[r2SCAN meta-GGA] Ti3GaC (Pmmm): net magnetization = 0.00 Bohr magnetons per atom